Computed values

| Compound | Symmetry | System | Theory | Remark | Surface energy γ [J m⁻²] |
|---|---|---|---|---|---|
| TiIrSi2 (010) | No. 11 | film 8.0 angstroms in thickness | PBE | - | 1.40 |
| Cd2PI (11-20) | No. 156 | film 6.5 angstroms in thickness | PBE | doubtful: it includes the strain energy of another functional's geometry | 0.28 |
| Ti2CO (10-10) | No. 166 | film 4.3 angstroms in thickness | PBEsol | - | 3.17 |
| Pb5S3Se2 (11-20) | No. 166 | film 4.2 angstroms in thickness | LDA | doubtful: it includes the strain energy of another functional's geometry | 0.34 |
| gamma-LiAlO2 (001) | - | film 4.7 angstroms in thickness | LDA | doubtful: it includes the strain energy of another functional's geometry | 1.82 |
| HfO2 | Pca21 | (100) surface, 5.3 Å film | r²SCAN | doubtful: it includes the strain energy of another functional's geometry | 1.47 |
| Hg4ZnTe5 | Imm2 | (100) surface, 4.5 Å film | optB88-vdW | doubtful: it includes the strain energy of another functional's geometry | 0.26 |
| MgCd3Te4 (11-20) | No. 160 | film 11.5 angstroms in thickness | PBEsol | - | 0.30 |
| Pt3Ge (010) | No. 12 | film 11.7 angstroms in thickness | PBE | - | 1.91 |
| marcasite FeTe2 (010) | - | film 15.4 angstroms in thickness | PBE | doubtful: it includes the strain energy of another functional's geometry | 0.83 |
| GeSi4C | Imm2 | (010) surface, 7.2 Å film | LDA | doubtful: it includes the strain energy of another functional's geometry | 1.33 |
| NaCl-type YS (001) | - | film 13.8 angstroms in thickness | PET-MAD-S 1.6 (machine-learned potential) | - | 0.60 |
| TiMoGe2 | P-6m2 | (010) surface, 4.5 Å film | PBE | - | 1.58 |
| Ga2AlPAs2 (100) | No. 119 | film 7.9 angstroms in thickness | PW91 | doubtful: it includes the strain energy of another functional's geometry | 0.66 |
| orthorhombic NiGe (001) | No. 62 | film 11.5 angstroms in thickness | RPBE | doubtful: it includes the strain energy of another functional's geometry | 1.36 |
| Si3CSn2 (010) | No. 44 | film 11.8 angstroms in thickness | AM05 | - | 1.07 |
| LiRh2As | Fm-3m | (110) surface, 4.1 Å film | BLYP | - | 0.70 |
| MnRuP2 (010) | No. 26 | film 6.1 angstroms in thickness | r2SCAN+rVV10 | doubtful: it includes the strain energy of another functional's geometry | 2.58 |
| GaAlAsSb (11-20) | No. 160 | film 4.1 angstroms in thickness | PBE | doubtful: it includes the strain energy of another functional's geometry | 0.42 |
| Al3As2Sb (11-20) | No. 156 | film 8.3 angstroms in thickness | PBE | doubtful: it includes the strain energy of another functional's geometry | 0.59 |
| Ni3GeSi2 (001) | No. 59 | film 14.3 angstroms in thickness | PBE | - | 1.28 |
| LiIr3 | Imm2 | (100) surface, 6.7 Å film | PET-OMat-S (machine-learned potential) | - | 2.50 |
| ferroselite (FeSe2) | - | (010) slab, film 8.7 angstroms in thickness | PET-OMat-S (machine-learned potential) | - | 0.83 |
| Cd3ZnTe4 (010) | No. 8 | film 9.0 angstroms in thickness | r²SCAN | doubtful: it includes the strain energy of another functional's geometry | 0.22 |
| Hg2SeTe (11-20) | No. 160 | film 4.5 angstroms in thickness | PBE+D3 | doubtful: it includes the strain energy of another functional's geometry | 0.35 |
| chalcopyrite BeSnAs2 (110) | - | film 11.9 angstroms in thickness | PBEsol+D3(BJ) | doubtful: it includes the strain energy of another functional's geometry | 1.13 |
| PtPdSi2 | P21/m | (010) surface, 5.3 Å film | r²SCAN | doubtful: it includes the strain energy of another functional's geometry | 1.54 |
| tetrataenite (NiFe) | - | (110) slab, film 8.7 angstroms in thickness | PBE | doubtful: it includes the strain energy of another functional's geometry | 2.56 |
| Zr2Si | I4/mcm | (101) surface, 8.2 Å film | PBEsol | - | 2.20 |
| CsCl-type MnRh (110) | - | film 4.2 angstroms in thickness | SevenNet-0 (machine-learned potential) | - | 1.71 |
| K2PtC2 (11-20) | No. 164 | film 5.1 angstroms in thickness | MACE-MPA-0 (machine-learned potential) | - | 0.22 |
| hexagonal close-packed La (10-10) | - | film 15.9 angstroms in thickness | r²SCAN | doubtful: it includes the strain energy of another functional's geometry | 0.76 |